IGZO (R3m), Sn incorporated on the In sublattice, ordered model, charge +1, no free-carrier scattering, 1e20 defects/cm³, averaged over directions; PBEsol (partly with r2SCAN force constants) + T-matrix and Boltzmann transport (remark: the same calculation in r2SCAN missed its lab check on dopants that give free carriers; the defect's scattering is probably a little low; the real, disordered material conducts heat much less well); κ<sub>lat</sub> at 300 K with the defect modeled as a pure force-constant perturbation 22.6 W/(m·K)
zinc-blende GaAs (F-43m), Sr on Ga's site, charge -1, Sr relaxed off the site, no free-carrier scattering, 1e20 defects/cm³; PBEsol (partly with r2SCAN force constants) + T-matrix and Boltzmann transport (remark: the same calculation in r2SCAN missed its lab check on dopants that give free carriers; the defect's scattering is probably a little low; from a small supercell, whose images affect the defect strongly; rough, as an atom is too loosely held to be harmonic); κ<sub>lat</sub> at 300 K with the defect modeled as a pure force-constant perturbation 13.5 W/(m·K)
magnesium monoxide, vacancy on the Mg sublattice, charge -2, no free-carrier scattering, 1e20 defects/cm³; HSE06 (partly with r2SCAN force constants) + T-matrix and Boltzmann transport (remark: the same calculation in r2SCAN missed its lab check on dopants that give free carriers; the defect's scattering is probably a little low; the change in the bonds probably reaches beyond the atoms calculated; a lower structure may have been missed; this charge state may not be the stable one); 300 K lattice thermal conductivity with phonon MFPs boundary-limited to 20 nm 16.4 W/(m·K); 300 K lattice thermal conductivity with phonon MFPs boundary-limited to 100 nm 25.5 W/(m·K); 300 K lattice thermal conductivity with phonon MFPs boundary-limited to 1000 nm 34.4 W/(m·K)
4H-carborundum (P6<sub>3</sub>mc), F interstitial, 4H polytype, charge -1, no free-carrier scattering, 1e20 defects/cm³; r2SCAN + T-matrix and Boltzmann transport (remark: this method missed its lab check on dopants that give free carriers; the defect's scattering is probably a little low); 300 K lattice thermal conductivity k<sub>⊥c</sub> 312 W/(m·K); phonon thermal conductivity parallel to the c-axis at T = 300 K 267 W/(m·K)
elemental silicon; HSE06 (partly with r2SCAN force constants) + Boltzmann transport (3- and 4-phonon and isotope scattering) (remark: only informally compared with measurements); 300 K lattice thermal conductivity with phonon MFPs boundary-limited to 20 nm 18.0 W/(m·K); 300 K lattice thermal conductivity with phonon MFPs boundary-limited to 100 nm 46.5 W/(m·K); 300 K lattice thermal conductivity with phonon MFPs boundary-limited to 1000 nm 96.8 W/(m·K)
wurtzite AlN (P63mc), Au on Al's site, charge +1, 3 unpaired electrons, no free-carrier scattering, 1e20 defects/cm³, averaged over directions; PBEsol (partly with r2SCAN force constants) + T-matrix and Boltzmann transport (remark: the same calculation in r2SCAN missed its lab check on dopants that give free carriers; the defect's scattering is probably a little low; leaves out scattering by the defect's spin or reorientation; from a small supercell, whose images affect the defect strongly); 300 K lattice thermal conductivity with phonon MFPs boundary-limited to 20 nm 27.7 W/(m·K); 300 K lattice thermal conductivity with phonon MFPs boundary-limited to 100 nm 56.9 W/(m·K); 300 K lattice thermal conductivity with phonon MFPs boundary-limited to 1000 nm 85.3 W/(m·K)
germanium, substitutional Pt dopant, neutral; PBEsol (partly with r2SCAN force constants) + T-matrix and Boltzmann transport (remark: the same calculation in r2SCAN missed its lab check; rough, as its electronic state depends on the k-points; the host's gap nearly or wholly closes in this functional; rough, as an atom is too loosely held to be harmonic; the force constants are rough); 300 K lattice thermal conductivity at a defect density of 1E17 cm-3 48.4 W/(m·K); phonon heat conductivity for 1 × 10¹⁸ defects per cubic centimetre at 300 K 43.5 W/(m·K); lattice thermal conductivity κ<sub>l</sub> (300 K, 1e19 defects/cm³) 31.5 W/(m·K); κ<sub>latt</sub>(300 K) at a defect concentration of 1×10²⁰ cm⁻³ 13.7 W/(m·K); lattice part of the thermal conductivity at 300 K with 1 × 10²¹ defects per cm³ 3.28 W/(m·K)
zinc-blende Ge<sub>0.5</sub>Si<sub>0.5</sub> (F-43m), Bi incorporated on the Si sublattice, ordered model, charge +1, no free-carrier scattering; r2SCAN + T-matrix and Boltzmann transport (remark: this method missed its lab check on dopants that give free carriers; the real, disordered material conducts heat much less well); 300 K lattice thermal conductivity at a defect density of 1E17 cm-3 124 W/(m·K); phonon heat conductivity for 1 × 10¹⁸ defects per cubic centimetre at 300 K 110 W/(m·K); lattice thermal conductivity κ<sub>l</sub> (300 K, 1e19 defects/cm³) 80.9 W/(m·K); κ<sub>latt</sub>(300 K) at a defect concentration of 1×10²⁰ cm⁻³ 38.5 W/(m·K); lattice part of the thermal conductivity at 300 K with 1 × 10²¹ defects per cm³ 12.2 W/(m·K)
zinc-blende InAs (F-43m), Li on In's site, charge -2, no free-carrier scattering; PBEsol (partly with r2SCAN force constants) + T-matrix and Boltzmann transport (remark: the same calculation in r2SCAN missed its lab check on dopants that give free carriers; the defect's scattering is probably a little low; the change in the bonds probably reaches beyond the atoms calculated; the host's gap nearly or wholly closes in this functional); 300 K lattice thermal conductivity at a defect density of 1E17 cm-3 20.8 W/(m·K); phonon heat conductivity for 1 × 10¹⁸ defects per cubic centimetre at 300 K 20.4 W/(m·K); lattice thermal conductivity κ<sub>l</sub> (300 K, 1e19 defects/cm³) 17.8 W/(m·K); κ<sub>latt</sub>(300 K) at a defect concentration of 1×10²⁰ cm⁻³ 10.3 W/(m·K); lattice part of the thermal conductivity at 300 K with 1 × 10²¹ defects per cm³ 4.23 W/(m·K)
α-aluminium oxide (R-3c), Cu incorporated on the Al sublattice, neutral, 2 unpaired electrons, averaged over directions; HSE06 (partly with r2SCAN force constants) + T-matrix and Boltzmann transport (remark: the same calculation in r2SCAN missed its lab check; leaves out scattering by the defect's spin or reorientation); 300 K lattice thermal conductivity at a defect density of 1E17 cm-3 37.3 W/(m·K); phonon heat conductivity for 1 × 10¹⁸ defects per cubic centimetre at 300 K 37.3 W/(m·K); lattice thermal conductivity κ<sub>l</sub> (300 K, 1e19 defects/cm³) 36.8 W/(m·K); κ<sub>latt</sub>(300 K) at a defect concentration of 1×10²⁰ cm⁻³ 33.3 W/(m·K); lattice part of the thermal conductivity at 300 K with 1 × 10²¹ defects per cm³ 22.1 W/(m·K)
zinc monoxide, P incorporated on the Zn sublattice, charge +3, no free-carrier scattering, 1e20 defects/cm³, averaged over directions; PBEsol (partly with r2SCAN force constants) + T-matrix and Boltzmann transport (remark: the same calculation in r2SCAN missed its lab check on dopants that give free carriers; the defect's scattering is probably a little low); 300 K lattice thermal conductivity with phonon MFPs boundary-limited to 20 nm 6.64 W/(m·K); 300 K lattice thermal conductivity with phonon MFPs boundary-limited to 100 nm 10.3 W/(m·K); 300 K lattice thermal conductivity with phonon MFPs boundary-limited to 1000 nm 15.6 W/(m·K)
gallium mononitride, As incorporated on the Ga sublattice, charge +2, no free-carrier scattering, averaged over directions; HSE06 (partly with r2SCAN force constants) + T-matrix and Boltzmann transport (remark: the same calculation in r2SCAN missed its lab check on dopants that give free carriers; the defect's scattering is probably a little low); 300 K lattice thermal conductivity at a defect density of 1E17 cm-3 238 W/(m·K); phonon heat conductivity for 1 × 10¹⁸ defects per cubic centimetre at 300 K 237 W/(m·K); lattice thermal conductivity κ<sub>l</sub> (300 K, 1e19 defects/cm³) 227 W/(m·K); κ<sub>latt</sub>(300 K) at a defect concentration of 1×10²⁰ cm⁻³ 178 W/(m·K); lattice part of the thermal conductivity at 300 K with 1 × 10²¹ defects per cm³ 103 W/(m·K)
c-boron nitride, Y incorporated on the B sublattice, neutral, 1e20 defects/cm³; HSE06 (partly with r2SCAN force constants) + T-matrix and Boltzmann transport (remark: the same calculation in r2SCAN missed its lab check; from a small supercell, whose images affect the defect strongly); κ<sub>lat</sub> at 300 K with the defects modeled as pure mass disorder 363 W/(m·K); κ<sub>lat</sub> at 300 K with the defect modeled as a pure force-constant perturbation 313 W/(m·K)
rutile tin(IV) oxide, Er incorporated on the Sn sublattice, charge -1, no free-carrier scattering, 1e20 defects/cm³, averaged over directions; r2SCAN + T-matrix and Boltzmann transport (remark: this method missed its lab check on dopants that give free carriers; the defect's scattering is probably a little low); 300 K lattice thermal conductivity with phonon MFPs boundary-limited to 20 nm 10.4 W/(m·K); 300 K lattice thermal conductivity with phonon MFPs boundary-limited to 100 nm 18.4 W/(m·K); 300 K lattice thermal conductivity with phonon MFPs boundary-limited to 1000 nm 27.7 W/(m·K)
β-trisilicon tetranitride, Mn incorporated on the Si sublattice, charge -2, 5 unpaired electrons, no free-carrier scattering, averaged over directions; HSE06 (partly with r2SCAN force constants) + T-matrix and Boltzmann transport (remark: the same calculation in r2SCAN missed its lab check on dopants that give free carriers; the defect's scattering is probably a little low; leaves out scattering by the defect's spin or reorientation; may not be converged in the phonon mesh; rough, as it's largely extrapolated to long waves; this method makes the pure crystal's conductivity far too high); lattice part of the thermal conductivity at 300 K with 1 × 10²¹ defects per cm³ 28.6 W/(m·K)
zinc-blende AlP (F-43m), Si on Al's site, charge +1, no free-carrier scattering, 1e20 defects/cm³; HSE06 (partly with r2SCAN force constants) + T-matrix and Boltzmann transport (remark: the same calculation in r2SCAN missed its lab check on dopants that give free carriers; the defect's scattering is probably a little low); 300 K lattice thermal conductivity with phonon MFPs boundary-limited to 20 nm 12.9 W/(m·K); 300 K lattice thermal conductivity with phonon MFPs boundary-limited to 100 nm 30.9 W/(m·K); 300 K lattice thermal conductivity with phonon MFPs boundary-limited to 1000 nm 61.3 W/(m·K)
monoclinic zirconium oxide, B incorporated on the Zr sublattice, charge -1, B relaxed off the site, like an interstitial beside a vacancy, no free-carrier scattering, 1e20 defects/cm³, averaged over directions; r2SCAN + T-matrix and Boltzmann transport (remark: this method missed its lab check on dopants that give free carriers; the defect's scattering is probably a little low; the host's anharmonic force constants fit less well than usual); κ<sub>lat</sub> at 300 K with the defect modeled as a pure force-constant perturbation 8.04 W/(m·K)
indium mononitride, Ge incorporated on the In sublattice, charge +1, no free-carrier scattering, 1e20 defects/cm³, averaged over directions; HSE06 (partly with r2SCAN force constants) + T-matrix and Boltzmann transport (remark: the same calculation in r2SCAN missed its lab check on dopants that give free carriers; the defect's scattering is probably a little low); κ<sub>lat</sub> at 300 K with the defect modeled as a pure force-constant perturbation 88.1 W/(m·K)
zinc-blende InP (F-43m), interstitial Si, charge +2, no free-carrier scattering; PBEsol (partly with r2SCAN force constants) + T-matrix and Boltzmann transport (remark: the same calculation in r2SCAN missed its lab check on dopants that give free carriers; the defect's scattering is probably a little low); 300 K lattice thermal conductivity at a defect density of 1E17 cm-3 51.0 W/(m·K); phonon heat conductivity for 1 × 10¹⁸ defects per cubic centimetre at 300 K 49.7 W/(m·K); lattice thermal conductivity κ<sub>l</sub> (300 K, 1e19 defects/cm³) 40.9 W/(m·K); κ<sub>latt</sub>(300 K) at a defect concentration of 1×10²⁰ cm⁻³ 22.1 W/(m·K); lattice part of the thermal conductivity at 300 K with 1 × 10²¹ defects per cm³ 11.4 W/(m·K)
monoclinic gallia, Na incorporated on the Ga sublattice, octahedral Ga site, charge -2, no free-carrier scattering, 1e20 defects/cm³, averaged over directions; HSE06 (partly with r2SCAN force constants) + T-matrix and Boltzmann transport (remark: the same calculation in r2SCAN missed its lab check on dopants that give free carriers; the defect's scattering is probably a little low); 300 K lattice thermal conductivity with phonon MFPs boundary-limited to 20 nm 5.12 W/(m·K); 300 K lattice thermal conductivity with phonon MFPs boundary-limited to 100 nm 8.03 W/(m·K); 300 K lattice thermal conductivity with phonon MFPs boundary-limited to 1000 nm 12.0 W/(m·K)
aluminium arsenide, La incorporated on the Al sublattice, neutral, 1e20 defects/cm³; r2SCAN + T-matrix and Boltzmann transport (remark: this method missed its lab check); 300 K lattice thermal conductivity with phonon MFPs boundary-limited to 20 nm 6.81 W/(m·K); 300 K lattice thermal conductivity with phonon MFPs boundary-limited to 100 nm 13.3 W/(m·K); 300 K lattice thermal conductivity with phonon MFPs boundary-limited to 1000 nm 19.5 W/(m·K)
aluminium antimonide, C incorporated on the Sb sublattice, charge -1, no free-carrier scattering, 1e20 defects/cm³; HSE06 (partly with r2SCAN force constants) + T-matrix and Boltzmann transport (remark: the same calculation in r2SCAN missed its lab check on dopants that give free carriers); κ<sub>lat</sub> at 300 K with the defects modeled as pure mass disorder 33.9 W/(m·K)
gallium monophosphide, Mo incorporated on the Ga sublattice, charge +1, 2 unpaired electrons, no free-carrier scattering, 1e20 defects/cm³; r2SCAN + T-matrix and Boltzmann transport (remark: this method missed its lab check on dopants that give free carriers; leaves out scattering by the defect's spin or reorientation); κ<sub>lat</sub> at 300 K with the defects modeled as pure mass disorder 81.6 W/(m·K)
bixbyite indium sesquioxide (Ia-3), C incorporated on the O sublattice, charge -1, 1 unpaired electron, no free-carrier scattering, 1e20 defects/cm³; r2SCAN + T-matrix and Boltzmann transport (remark: this method missed its lab check on dopants that give free carriers; leaves out scattering by the defect's spin or reorientation; the change in the bonds probably reaches beyond the atoms calculated); κ<sub>lat</sub> at 300 K with the defects modeled as pure mass disorder 13.4 W/(m·K)
bromellite (beryllium monoxide), In incorporated on the Be sublattice, charge +1, no free-carrier scattering, 1e20 defects/cm³, averaged over directions; r2SCAN + T-matrix and Boltzmann transport (remark: this method missed its lab check on dopants that give free carriers); κ<sub>lat</sub> at 300 K with the defects modeled as pure mass disorder 184 W/(m·K)